With RPBE ΔSCF on r2SCAN+rVV10 geometries, we obtain for a surface Ir atom (bonded to 9 Ir, and to C of the adsorbate; 0.1 Å above the adsorbate-free surface's top heavy atom; one of 2 alike) beside the adsorbed product of the step Et* → CH2=CH2* + H* (earlier: Et is adsorbed alone) on bare Ir(111) surface (coverage 0.98 per nm²) (remark: the product may have lower forms) a BE(Ir 4f7/2) relative to the Fermi edge with single-line experimental calibration of 60.45 eV and an iridium 4f7/2 core-electron binding energy shift (ΔCEBE) from the same level in the substrate of -0.36 eV.